Simulation summary

compound & space group & system & functional & density of states within about 0.2 eV of the Fermi level [states/eV per atom] \\
\hline
(100)-oriented AlZnNi$_4$ surface & No. 12 & 15.3 Å film & HISS & 0.401 \\